{"formula": "NbSSe", "sg": "P6̄m2", "case": "P6̄m2-ordered, unlike-pair fraction 5%", "xc": "PBE+D3(BJ)", "remark": "doubtful", "electronic DOS in a window of about ±0.4 eV centered on the Fermi energy [states/eV per atom]": 0.701}
{"formula": "Pd₆GeSi₅", "sg": "Pmm2", "case": "in the unit cell of Ni₆GeSi₅", "xc": "PBEsol", "electronic DOS in a window of about ±0.4 eV centered on the Fermi energy [states/eV per atom]": 0.207}
{"formula": "ordered Sn₀.₈₇₅Si₀.₁₂₅C", "sg": "P3m1", "case": "in the unit cell of Ge₇SiC₈", "xc": "rSCAN", "electronic DOS in a window of about ±0.4 eV centered on the Fermi energy [states/eV per atom]": 0.166}
{"formula": "In₅GaSb₆", "sg": "C2/m", "xc": "rSCAN", "remark": "doubtful", "electronic DOS in a window of about ±0.4 eV centered on the Fermi energy [states/eV per atom]": 0.516}
{"formula": "Hf6C5", "sg": "C2/m", "xc": "LDA", "electronic DOS in a window of about ±0.4 eV centered on the Fermi energy [states/eV per atom]": 0.237}
{"formula": "tungsten trisulfide", "sg": "P6/mmm", "xc": "PBE+D3(BJ)", "electronic DOS in a window of about ±0.4 eV centered on the Fermi energy [states/eV per atom]": 0.533, "energy difference ΔE with respect to the P4/nmm phase [meV/atom]": 15.60}
{"formula": "Ag₂Nb₃S₆Te", "sg": "Amm2", "case": "biaxially strained by +3% in the (001) plane", "xc": "PBEsol", "electronic DOS in a window of about ±0.4 eV centered on the Fermi energy [states/eV per atom]": 0.378, "strain energy per atom [meV/atom]": 19.95, "avg. in-plane stress (+ = tension) [GPa]": 5.372}
{"formula": "HfZrTiN₃", "sg": "P3m1", "xc": "PBEsol", "electronic DOS in a window of about ±0.4 eV centered on the Fermi energy [states/eV per atom]": 0.339}
{"formula": "ScAuGe", "sg": "P4₂22", "xc": "PBE", "electronic DOS in a window of about ±0.4 eV centered on the Fermi energy [states/eV per atom]": 0.693, "relative energy E_rel (reference: F4̄3m ordering) [meV/atom]": 392.1}
{"formula": "Sn₅CdO₆", "sg": "P4mm", "case": "in the unit cell of Sn₅ZnO₆", "xc": "r2SCAN+D3(BJ)", "electronic DOS in a window of about ±0.4 eV centered on the Fermi energy [states/eV per atom]": 0.144}
{"formula": "KLuAg₈Sb₄", "sg": "C2/m", "case": "under 1.5 GPa", "xc": "PBE", "electronic DOS in a window of about ±0.4 eV centered on the Fermi energy [states/eV per atom]": 0.202}
{"formula": "LiLaBi₂O₇", "sg": "I4̄m2", "xc": "revPBE", "remark": "doubtful", "electronic DOS in a window of about ±0.4 eV centered on the Fermi energy [states/eV per atom]": 0.117}
{"formula": "ordered Si₁.₅Ge₀.₅C", "sg": "Cm", "xc": "r2SCAN", "electronic DOS in a window of about ±0.4 eV centered on the Fermi energy [states/eV per atom]": 0.138}
{"formula": "NaInFe₄O₈", "sg": "F4̄3m", "xc": "LDA", "remark": "not the ground state; doubtful: the average over energy may be far from the value at the Fermi level itself, and can even change the other way", "electronic DOS in a window of about ±0.4 eV centered on the Fermi energy [states/eV per atom]": 1.030, "DOS spin polarization near E_F [%]": -11.28}
{"formula": "Hf₂NbTi₅Si₈", "sg": "Pmm2", "case": "biaxially strained by +2.4% in the (010) plane", "xc": "vdW-DF-cx", "electronic DOS in a window of about ±0.4 eV centered on the Fermi energy [states/eV per atom]": 0.576}
{"formula": "Fe3CoB4", "sg": "Pc", "xc": "PBEsol", "electronic DOS in a window of about ±0.4 eV centered on the Fermi energy [states/eV per atom]": 0.720, "DOS spin polarization near E_F [%]": -56.96, "highest spin moment of any atom [μ_B]": 1.391, "relative energy E_rel (reference: Imm2 ordering) [meV/atom]": 13.39}
{"formula": "La₂Ni₈GaCu", "sg": "P6̄m2", "xc": "PBEsol", "remark": "doubtful", "electronic DOS in a window of about ±0.4 eV centered on the Fermi energy [states/eV per atom]": 0.791}
{"formula": "La₂MgIn₉", "sg": "P3̄m1", "case": "biaxially strained by -3% in the (0001) plane", "xc": "r2SCAN+rVV10", "electronic DOS in a window of about ±0.4 eV centered on the Fermi energy [states/eV per atom]": 0.423}
{"formula": "WMo₂N₃", "sg": "Cmc2₁", "case": "under 2.5 GPa", "xc": "PBEsol", "electronic DOS in a window of about ±0.4 eV centered on the Fermi energy [states/eV per atom]": 0.449}
{"formula": "NbW₂MoSi₈", "sg": "P2/m", "xc": "r2SCAN", "electronic DOS in a window of about ±0.4 eV centered on the Fermi energy [states/eV per atom]": 0.199}
{"formula": "Ag₂In", "sg": "Pmm2", "case": "biaxially strained by +2.4% in the (100) plane", "xc": "SCAN", "electronic DOS in a window of about ±0.4 eV centered on the Fermi energy [states/eV per atom]": 0.286}
{"formula": "Nb2W2Se5Te3", "sg": "P3m1", "case": "+0.5% biaxial strain in the (0001) plane", "xc": "rev-vdW-DF2", "electronic DOS in a window of about ±0.4 eV centered on the Fermi energy [states/eV per atom]": 0.424, "strain energy per atom [meV/atom]": 0.496, "avg. in-plane stress (+ = tension) [GPa]": 0.869}
{"formula": "HfW₃O₈", "sg": "Immm", "xc": "PBE", "electronic DOS in a window of about ±0.4 eV centered on the Fermi energy [states/eV per atom]": 0.377}
{"formula": "Mo3VSe8", "sg": "Pmm2", "case": "+1.5% shear strain between [001] and [010]", "xc": "optB88-vdW", "electronic DOS in a window of about ±0.4 eV centered on the Fermi energy [states/eV per atom]": 0.304, "strain energy per atom [meV/atom]": 0.174, "shear stress component [GPa]": 0.129}
{"formula": "FeNbAs₂Cl₂", "sg": "P6̄m2", "case": "(0001)-layered antiferromagnetic order", "xc": "PBEsol", "electronic DOS in a window of about ±0.4 eV centered on the Fermi energy [states/eV per atom]": 0.540, "highest spin moment of any atom [μ_B]": 0.346}
{"formula": "InB₂N₃", "sg": "P6₃/mmc", "xc": "rev-vdW-DF2", "electronic DOS in a window of about ±0.4 eV centered on the Fermi energy [states/eV per atom]": 0.112}
{"formula": "La₃Sn₄", "sg": "Cmcm", "case": "uniaxial [010] strain of -2.25%", "xc": "PBE", "electronic DOS in a window of about ±0.4 eV centered on the Fermi energy [states/eV per atom]": 0.534, "strain energy per atom [meV/atom]": 4.159, "tension-positive uniaxial stress [GPa]": -1.861}
{"formula": "Zr₃O", "sg": "R32", "case": "strained +2.25% in shear between [0001] and [11̄00]", "xc": "PBE", "electronic DOS in a window of about ±0.4 eV centered on the Fermi energy [states/eV per atom]": 0.655, "strain energy per atom [meV/atom]": 2.111, "shear stress component [GPa]": 1.653}
{"formula": "HfVC", "sg": "Pnma", "xc": "r2SCAN", "electronic DOS in a window of about ±0.4 eV centered on the Fermi energy [states/eV per atom]": 0.725}
{"formula": "W₂Ti₂SeSTe₆", "sg": "Pm", "case": "biaxially strained by +0.75% in the (001) plane", "xc": "optB88-vdW", "electronic DOS in a window of about ±0.4 eV centered on the Fermi energy [states/eV per atom]": 0.396, "strain energy per atom [meV/atom]": 1.175, "avg. in-plane stress (+ = tension) [GPa]": 0.992}
{"formula": "NbTi₃O₈", "sg": "C2/m", "xc": "PBEsol", "remark": "doubtful", "electronic DOS in a window of about ±0.4 eV centered on the Fermi energy [states/eV per atom]": 0.352}
{"formula": "As₈Te₉", "sg": "R3̄m", "xc": "LAK", "electronic DOS in a window of about ±0.4 eV centered on the Fermi energy [states/eV per atom]": 0.162}